DFT results

- Co2Ir3 (I4/mmm, No. 139): r2SCAN meta-GGA density 17.68 g/cm³, mean distance to the nearest neighbour 2.604 Å, lattice constant a 2.684 Å, lattice constant c 18.12 Å, mean distance from the Co site to its 12 nearest neighbours 2.631 Å